[DFT-HSE06] monoclinic hafnium oxide (space group P21/c), complex formed by C replacing O and Ta replacing Hf, charge 0, spin 1/2, on the O site with 4 Hf at a mean 2.20 Å, about C1 symmetry, nucleus: O with 3 Hf at 2.04 to 2.15 Å, 2.9 Å from the atom with the most spin (remark: this charge is never the stable one): ¹⁷O A_iso = -8.65 MHz, anisotropic ¹⁷O hyperfine coupling constant b (A∥ = a + 2b) = -4.17 MHz, CQ(¹⁷O) = -0.69 MHz, ηQ = 0.48, net spin within the atom's Voronoi cell = 0.028 electrons, s-orbital spin population in the atom's PAW sphere = 0.001 electrons
[r2SCAN ΔSCF on r2SCAN+rVV10 geometries] α-cristobalite SiO2 (101) with silanol number αOH = 4.9 nm⁻² (single silanols), C atom (in a molecule with no bond to the surface; bonded to 2 H, O and C; one of 2 alike) of intact adsorbed ethylene glycol, adsorption density 0.61 nm⁻² (remark: not checked against measurements): core-level C 1s binding-energy shift (relative to C bonded to 2 H, O and C in gaseous glycol, a mean over 2 such atoms) = 0.14 eV, initial-state part of the C 1s shift (relative to C bonded to 2 H, O and C in gaseous glycol, a mean over 2 such atoms) = 0.93 eV, final-state (screening) part of the C 1s shift (relative to C bonded to 2 H, O and C in gaseous glycol, a mean over 2 such atoms) = -0.79 eV